First-principles data

formula & symmetry & system & theory & result \\
\hline
SrPaN$_2$ & P6$_3$/mmc, hexagonal & - & DFT-PBEsol & formation energy -1.44 eV/atom \\
Rb$_6$CdBr$_8$F$_{32}$ & P422, tetragonal & - & r2SCAN+rVV10 & change of the mean refractive index with pressure 16.34 10⁻³ per GPa; largest stress-optic coefficient 47.7 per TPa; largest acousto-optic figure of merit for longitudinal sound 17.63 10⁻¹⁵ s³/kg; largest Brillouin figure n⁷p²/ρv 220.5 10⁻⁹ m² s/kg \\
LiBeAs & P4/nmm, tetragonal & gap: HSE06, wavelength: 589, thickness: 500 & DFT-r2SCAN & calculated Kane energy of the transition across the least direct gap 0.06 eV \\
CsNaV$_2$O$_6$ & C2/c, monoclinic & - & DFT-HSE06 & calculated band gap 4.80 eV \\
Sb$_2$O$_3$ (diantimony trioxide) & Pccn, orthorhombic & - & r2SCAN+rVV10 & shear modulus 29.9 GPa; Young's modulus 69 GPa \\
YAl$_2$AsSe$_6$ & P1, triclinic & - & DD-r2SCANH with spin-orbit coupling & calculated band gap 2.41 eV \\
Pd$_2$CdZn & I4/mmm, tetragonal & - & phonons alone in r2SCAN, at 300 K & mean free path of electrons at 300 K in r2SCAN 32.5 nm \\
Na$_2$AuBi & Cmcm, orthorhombic & - & r2SCAN+rVV10 & magnetic moment 0.00 μB/atom \\